First-principles data

According to r2SCAN meta-GGA, a monoclinic Cu4Al(100) slab (P21/m, #11) (film 8.4 angstroms in thickness) has an average DOS within approximately ±0.2 eV of the Fermi level of 0.361 states/eV per atom.
At the MACE-MPA-0 (machine-learned potential) level, Ag3AuHg2O8 (P-1) shows a bulk modulus of 81 GPa.
According to PET-OMat-S (machine-learned potential), a tetragonal DyIr2Si2(100) slab (I4/mmm, #139) (film 4.0 angstroms in thickness) has a surface energy σ of 1.9 J/m².
At the DFT-LDA level, nitrogen incorporated on the carbon sublattice (NC) (next to 4 Si) in orthorhombic GeSi2C2Sn (Pmm2, #25) (1 of 8 replaced) (remark: doubtful: it includes the strain energy of another functional's geometry) shows an energy of substitution of -1.0 eV.
At the DFT-LDA level, V substituting for Ge in Ag2In2GeSe6 (Cc) (1 in 4) (remark: doubtful: the moment doesn't fit the electron count, so bands are partly filled on this k-mesh) shows a net spin magnetic moment per cell of 0.889 μ_B and a largest local spin magnetic moment μ_spin of 1.025 μ_B.
According to r2SCAN meta-GGA, the (10-10) surface of MgCu5 (R32) (3.9 Å film) has an average DOS within approximately ±0.2 eV of the Fermi level of 0.365 states/eV per atom.
According to DFT (PBEsol), a rhombohedral PtAuAg2(11-20) slab (R-3m, #166) (film 4.2 angstroms in thickness) (remark: doubtful) has an average DOS within approximately ±0.2 eV of the Fermi level of 0.609 states/eV per atom.
According to r2SCAN meta-GGA, monoclinic PtCd3Ag (Cm, #8) has an average volume per atom of 18 A^3/atom.
According to DFT (PBEsol), the (001) surface of CoGeTe (Pbca) (5.5 Å film) has an E_vac − EF of 4.9 eV.
At the MACE-MPA-0 (machine-learned potential) level, bismuth incorporated on the tellurium sublattice (BiTe) (site 1 of 2) in tetragonal ordered BeSe0.25Te0.75 (P-4m2, #115) (1 of 24 replaced) shows an energy of substitution of 2.3 eV.
At the vdW-DF2 level, neutral rhodium on the aluminum site (RhAl) (site 5 of 6) in trigonal Ir3RhAl6 (P3m1, #156) (supercell size: 30 atoms, reference: pure elements) shows an energy of formation of 1.9 eV.
At the DFT (PBEsol) level, lanthanum incorporated on the calcium sublattice (LaCa) (site 1 of 2) in monoclinic Ca2Al3Si4 (P21, #4) (1 of 8 replaced) shows an energy of substitution of -0.6 eV.